Computed values

With LDA, we obtain for ordered Sn₀.₂₅Si₀.₅Ge₀.₂₅O₂ [P1̄] (remark: doubtful: it includes the strain energy of another functional's geometry) an energy of mixing from SnSi3O8 and SnGe3O8 in the C2/m structure of 1.125 meV/atom.